bare tungsten(110), HfCl4 adsorbed on a full inhibitor layer of pyrrole (bound by pyrrole → C4H4N* + ½ H2; 4.7 per nm²), less one molecule per cell,, 1.48 nm² of surface per supercell / transition-state theory on r2SCAN+rVV10 (remark: not checked against measurements; with estimated vibrations) / Arrhenius activation energy of molecular desorption (250 °C): 1.49 eV / log10 of the prefactor of molecular desorption in s⁻¹ (250 °C): 18.3 / log10 of the rate constant of molecular desorption in s⁻¹ (150 °C): 0.6 / log10 of the rate constant of molecular desorption in s⁻¹ (250 °C): 4.0 / log10 of the rate constant of molecular desorption in s⁻¹ (350 °C): 6.3
bare Cu(111), (cyclopentadienyl)tris(dimethylamido)hafnium adsorbed on a full inhibitor layer of pyrrole (bound by pyrrole → C4H4N* + ½ H2; 4.0 per nm²), less one molecule per cell,, 1.48 nm² cell / transition-state theory on rev-vdW-DF2//r2SCAN+rVV10 (remark: not checked against measurements; with estimated vibrations) / Arrhenius activation energy of molecular desorption (250 °C): 0.84 eV / log10 of the rate constant of molecular desorption in s⁻¹ (150 °C): 9.1 / log10 of the rate constant of molecular desorption in s⁻¹ (250 °C): 11.0 / log10 of the rate constant of molecular desorption in s⁻¹ (350 °C): 12.3